{"compound": "gas-phase dissociation EtNH2 → CH3CHNH2 + H", "system": "parent molecule: ethylamine", "method": "ωB97M-V//ωB97X-D3(BJ)", "remark": "not checked against measurements", "dissociation energy at 0 K [eV]": 3.84}